DFT results

Compound & System & Method & Remark & Isotropic part of the nitrogen-14 hyperfine tensor [MHz] & ¹⁴N anisotropic hyperfine constant b (A∥ = a + 2b) [MHz] & ¹⁴N quadrupole coupling constant e²qQ/h [MHz] & Asymmetry of the EFG tensor & Spin density integrated over the atom's Voronoi cell [electrons] & s-orbital spin population in the atom's PAW sphere [electrons] \\
\hline
beta-Si3N4 & carbon-for-nitrogen substitution next to the nitrogen vacancy, charge +1, spin 1/2, on the N site with 3 Si at a mean 1.74 Å and the N site with 3 Si at a mean 1.74 Å, about C1 symmetry, nucleus: N with 3 Si at 1.73 to 1.74 Å, 2.89 Å from the atom with the most spin & HSE06 & this charge is never the stable one & 4.34 & 1.14 & -2.29 & 0.12 & 0.020 & 0.002 \\